DFT results

Q: What does r²SCAN, intrinsic part, bands filled at 300 K give for AcPtPb (P6̄m2)?
A: The r²SCAN intrinsic SHC for a spin current polarized along its flow direction is 564 ħ/e S/cm and the σSH (r2SCAN) is 474 ħ/e S/cm.

Task: estimate the r²SCAN, intrinsic part, bands filled at 300 K result for Ta₅Sb₃As (Cm).
Answer: r²SCAN intrinsic SHC for a spin current polarized along its flow direction 173 ħ/e S/cm and σSH (r2SCAN) -761 ħ/e S/cm

Task: estimate the r²SCAN, intrinsic part, bands filled at 300 K result for TiTa₁₀Nb₃C₇ (P3).
Answer: r²SCAN intrinsic SHC for a spin current polarized along its flow direction 226 ħ/e S/cm and σSH (r2SCAN) -1282 ħ/e S/cm

Task: estimate the r²SCAN, intrinsic part, bands filled at 300 K result for Pt₂AlO₂ (P3̄m1) (remark: without its moments).
Answer: r²SCAN intrinsic SHC for a spin current polarized along its flow direction 686 ħ/e S/cm and σSH (r2SCAN) 514 ħ/e S/cm

Task: estimate the r²SCAN, intrinsic part, bands filled at 300 K result for Ta₄CoSi (P4/mcc).
Answer: r²SCAN intrinsic SHC for a spin current polarized along its flow direction 252 ħ/e S/cm and σSH (r2SCAN) -701 ħ/e S/cm

Task: estimate the r²SCAN, intrinsic part, bands filled at 300 K result for Pd4Pt16As5Se11 (P1).
Answer: r²SCAN intrinsic SHC for a spin current polarized along its flow direction 504 ħ/e S/cm and σSH (r2SCAN) 302 ħ/e S/cm

Task: estimate the r²SCAN, intrinsic part, bands filled at 300 K result for In₄Bi₃ (Cmcm).
Answer: r²SCAN intrinsic SHC for a spin current polarized along its flow direction 337 ħ/e S/cm and σSH (r2SCAN) 357 ħ/e S/cm

Task: estimate the r²SCAN, intrinsic part, bands filled at 300 K result for Ta₆O (Fddd).
Answer: r²SCAN intrinsic SHC for a spin current polarized along its flow direction 108 ħ/e S/cm and σSH (r2SCAN) -652 ħ/e S/cm

Q: What does r²SCAN, intrinsic part, bands filled at 300 K give for Ta₉WGa₆C₂ (P312) (remark: two meshes differ by 20)?
A: The r²SCAN intrinsic SHC for a spin current polarized along its flow direction is 39 ħ/e S/cm.

Task: estimate the r²SCAN, intrinsic part, bands filled at 300 K result for Pd₂Pt (P3̄m1).
Answer: r²SCAN intrinsic SHC for a spin current polarized along its flow direction 370 ħ/e S/cm and σSH (r2SCAN) 1379 ħ/e S/cm

Q: What does r²SCAN, intrinsic part, bands filled at 300 K give for Ta₈MoGa₂Sn (P3̄m1)?
A: The r²SCAN intrinsic SHC for a spin current polarized along its flow direction is 239 ħ/e S/cm and the σSH (r2SCAN) is -1480 ħ/e S/cm.

Q: What does r²SCAN, intrinsic part, bands filled at 300 K give for IrIn₃ (P4₂/mnm)?
A: The r²SCAN intrinsic SHC for a spin current polarized along its flow direction is 33 ħ/e S/cm and the σSH (r2SCAN) is -38 ħ/e S/cm.

Q: What does r²SCAN, intrinsic part, bands filled at 300 K give for Pt₃In₂Sb (C2/c)?
A: The r²SCAN intrinsic SHC for a spin current polarized along its flow direction is 249 ħ/e S/cm and the σSH (r2SCAN) is 295 ħ/e S/cm.

Task: estimate the r²SCAN, intrinsic part, bands filled at 300 K result for CuRhTe (Pnma).
Answer: r²SCAN intrinsic SHC for a spin current polarized along its flow direction 71 ħ/e S/cm and σSH (r2SCAN) 132 ħ/e S/cm

Task: estimate the r²SCAN, intrinsic part, bands filled at 300 K result for Ta₄OsSb₄ (I4/m).
Answer: r²SCAN intrinsic SHC for a spin current polarized along its flow direction 37 ħ/e S/cm and σSH (r2SCAN) -128 ħ/e S/cm

Task: estimate the r²SCAN, intrinsic part, bands filled at 300 K result for Mg₂OsAg (Fm3̄m).
Answer: r²SCAN intrinsic SHC for a spin current polarized along its flow direction 0 ħ/e S/cm and σSH (r2SCAN) 1181 ħ/e S/cm